First-principles data

Q: What does HSE06 on r2SCAN geometries give for an In atom (bonded to 5 O; 3.94 Å from the defect) at an O vacancy holding one H (charge +1; as H on metal; the missing O was bonded to 2 In, 1 Ga and 1 Zn; nearest metals Ga at 2.0 Å, In at 2.3 Å, Zn at 2.3 Å, In at 2.4 Å and Zn at 3.3 Å) in amorphous InGaZnO<sub>4</sub> (a-InGaZnO<sub>4</sub>) (remark: such values missed their lab check, which had only other elements; a learned potential made the glass)?
A: The nuclear quadrupole interaction constant C_Q(¹¹⁵In) is -235 MHz.

Q: What does HISS give for an O dangling bond (backed by one Ge) with added H near the interface of GeO2 on Ge(001) (model 2) (4.3 Å into the amorphous GeO2 from interface 2) (remark: one site in one model; a lower structure may be missing; includes a wider rearrangement of the stack; not checked against measurements)?
A: The E<sub>bind</sub> of H (isolated-atom reference, positive = stable against loss of the atom), same charge 0 with and without the atom is 5.48 eV, the binding energy relative to an isolated H atom with the Fermi level at the Ge valence band maximum (positive = bound) is 4.72 eV, the binding energy E<sub>b</sub> with respect to a free H atom (E<sub>F</sub> at Ge mid-gap, E<sub>b</sub> > 0 if bound) is 4.26 eV and the H binding energy with respect to the isolated atom, Fermi energy at the conduction-band edge of Ge (positive if binding is favourable) is 3.79 eV.

Q: What does PBEsol ΔSCF on r2SCAN+rVV10 geometries give for a surface Hf atom (bonded to 6 O, and to N of the adsorbate; 3.0 Å below the adsorbate-free surface's top heavy atom) beside reacted Hf(NMe2)4 (turned into C8H25HfN4 (with H from the slab, on Hf and O)) on amorphous HfO<sub>2</sub> with 6.7 OH groups/nm² (surface coverage 0.84 nm⁻²) (remark: its lab check passed, but had no case like this; one small patch, and a learned potential made the glass; other products may be lower; less sure for a transition metal in a compound)?
A: The Hf 4f7/2 chemical shift referenced to the substrate's own Hf 4f7/2 line is 0.42 eV.

Q: What does PBEsol ΔSCF on r2SCAN+rVV10 geometries give for a Si atom (in SiH3; bonded to 3 H, and to O of the surface) of reacted Si2H6 (split into SiH3 (on Si) and H4OSi (with OH from the slab, with no bond to the surface)) on Si(100)-(2×1) with one OH and one H coadsorbed on each dimer in a non-alternating arrangement along the row (surface coverage 0.85 nm⁻²) (remark: its lab check passed, but had no case like this; other products may be lower)?
A: The Si 2p3/2 core ionization energy (relative to the vacuum level of the surface with no adsorbate, calibrated using one experimental peak) is 105.69 eV and the Si 2p3/2 chemical shift referenced to the substrate's own Si 2p3/2 line is 1.98 eV.

Q: What does HSE06 on r2SCAN+rVV10 geometries give for monoclinic P21/c ZrO<sub>2</sub> with 9.38% cation-site Be doping and 4.69% of O sites vacant for charge compensation (0 GPa, Zr<sub>29</sub>Be<sub>3</sub>O<sub>61</sub> quasirandom supercell, single configuration) (remark: not checked against measurements; a more distorted form of the stress-free polar phase is lower)?
A: The highest occupied energy level vs. that of the polar Pca2_1 polymorph, aligned on the anions is 0.01 eV and the conduction band minimum relative to that of the polar Pca21 phase (aligned at the anions) is -0.23 eV.

Q: What does ωB97M-V/SMD//B3LYP-D4 give for the aqueous cleavage of the Ge-Si bond of Ge(OH)2F-SiH3 (a cluster model of SiGe) by HF (3 further explicit waters, etchant at 1 mol/L, an alternative to the lowest path found, direct path with no adduct) (remark: this method missed its lab check; ωB97M-V's barriers for Ge and SiGe are far above those from measured etch rates)?
A: The Gibbs free energy barrier at 25 °C (largest rise from the reactants or any preceding minimum) is 197.3 kJ mol⁻¹.

Q: What does DFT-LDA give for polar o-ZrO<sub>2</sub> co-doped on the cation sublattice with In (6.25%) and Nb (6.25%) (stress-free, single Zr<sub>28</sub>In<sub>2</sub>Nb<sub>2</sub>O<sub>64</sub> special quasirandom structure, collective polarization reversal through the nonpolar tetragonal intermediate) (remark: the same calculation in r2SCAN+rVV10 missed its lab check; real films switch at far lower fields)?
A: The intrinsic switching field from the maximum slope of the energy path, forward is 9.9 MV/cm and the ideal coercive field from the steepest point of the switching energy profile, backward is 10.5 MV/cm.

Task: estimate the r2SCAN meta-GGA result for a defect pair of Ge substituting for Si and Mg substituting for Si in low quartz (silicon dioxide) (net charge -2 e) (remark: such values missed their lab check).
Answer: initial-state Si 2p core-level binding energy shift relative to the pristine crystal for an atom 4.0 Å from the defect center -2.52 eV, initial-state Si 2p core-level binding energy shift relative to the pristine crystal for an atom 4.6 Å from the defect center -1.35 eV and initial-state O 1s core-level binding energy shift relative to the pristine crystal for an atom 5.0 Å from the defect center -1.34 eV

Q: What does rev-vdW-DF2 give for Al(N(CH<sub>3</sub>)<sub>2</sub>)(C<sub>2</sub>H<sub>5</sub>)* on Al/Sc-terminated Al<sub>3</sub>Sc(111)?
A: The shortest aluminum-aluminum bond from adsorbate to surface is 2.66 Å, the nearest-neighbour Al_ads–Sc_surf distance is 2.87 Å, the nearest-neighbour N_ads–Sc_surf distance is 2.31 Å, the Al–C bond length in the adsorbate is 1.98 Å, the C–C bond length in the adsorbate is 1.53 Å and the Al–N bond length in the adsorbate is 1.93 Å.

Task: estimate the r2SCAN+rVV10 result for wurtzite-structure AlN with 16.7% of its cation sites occupied by In ((0001)-oriented film at -2% biaxial strain, single Al<sub>40</sub>In<sub>8</sub>N<sub>48</sub> special quasirandom structure).
Answer: ρ 4.279 g/cc, effective polar phonon frequency perpendicular to the c axis 661 1/cm and effective polar-mode frequency along the c-axis 610 1/cm

Task: estimate the PBEsol (partly with r2SCAN force constants) + T-matrix and Boltzmann transport result for Pt substituting for C in 4H-silicon carbide (polytype 4H, cubic (k) C site, charge state +2, direction-averaged, carrier scattering of phonons omitted) (remark: the same calculation in r2SCAN missed its lab check on dopants that give free carriers; the defect's scattering is probably a little low; rough, as it's largely extrapolated to long waves; from a small supercell, whose images affect the defect strongly).
Answer: lattice thermal conductivity at 300 K for a defect concentration of 1 × 10²¹ cm⁻³ 26.4 W m-1 K-1

Q: What does CCSD(T)//ωB97X-D3(BJ) give for the gas-phase dissociative ionization e⁻ + WOCl3 → WOCl2⁺ + Cl + 2 e⁻ (remark: not checked against measurements; some of this molecule's thresholds have a large triples correction)?
A: The thermodynamic energy threshold E<sub>thr</sub> at 0 K is 12.41 eV.